[vdW-DF2] monoclinic C₃N₂Nb₆ (C2/m): electronic DOS in a window of about ±0.4 eV centered on the Fermi energy = 0.450 states/eV per atom
[LDA] cubic In₂Ni (Fm3̄m) (remark: doubtful: the k-mesh, or the interpolation on it, may be too coarse): electronic DOS in a window of about ±0.4 eV centered on the Fermi energy = 0.383 states/eV per atom
[r²SCAN] monoclinic NiPd₈RuV₂ (C2/m), +2.4% strain along the [010] axis, no transverse cell relaxation: electronic DOS in a window of about ±0.4 eV centered on the Fermi energy = 1.094 states/eV per atom, energy relative to the unstrained structure = 7.480 meV atom⁻¹, σ (uniaxial, tension positive) = 6.768 GPa
[r²SCAN+D3(BJ)] Ti2NbSe6 (R-3): electronic DOS in a window of about ±0.4 eV centered on the Fermi energy = 0.462 states/eV per atom, highest Γ-point phonon frequency of the simulation cell = 314.6 cm⁻¹
[PBEsol] cubic BiCo₄Mn₄Sb₃ (P4̄3m): electronic DOS in a window of about ±0.4 eV centered on the Fermi energy = 0.675 states/eV per atom, spin polarization around the Fermi energy = 69.10 %, VRH shear modulus G = 57.78 GPa, Hill Young's modulus E_H = 151.4 GPa, C11 = 214.4 GPa, C12 = 92.44 GPa
[PBEsol] monoclinic As₂Bi₆La₃Sb (C2/m), +1% (010) biaxial strain, out-of-plane dimension fixed: electronic DOS in a window of about ±0.4 eV centered on the Fermi energy = 0.559 states/eV per atom, energy relative to the unstrained structure = 2.447 meV atom⁻¹, mean in-plane stress σ_∥ (positive = tensile) = 1.362 GPa
[LDA] trigonal Mo₃S₆Te₂Ti (P3m1), +3% (0001) biaxial strain, out-of-plane dimension fixed: electronic DOS in a window of about ±0.4 eV centered on the Fermi energy = 0.260 states/eV per atom, energy relative to the unstrained structure = 25.44 meV atom⁻¹, mean in-plane stress σ_∥ (positive = tensile) = 6.752 GPa
[r²SCAN+D3(BJ)] orthorhombic AgAuCaGe₂ (F222): electronic DOS in a window of about ±0.4 eV centered on the Fermi energy = 0.287 states/eV per atom